Simulation summary

When a substitutional sulfur impurity at the arsenic site (S_{As}) in ordered In₀.₂₅Al₀.₇₅As in #215 (ordered alloy) is calculated with DD-RSH-CAM, the minimum S–Al interatomic distance in charge state -1 is 2.27 Å and the off-center distance of the S dopant, charge state -1 is 0.60 Å.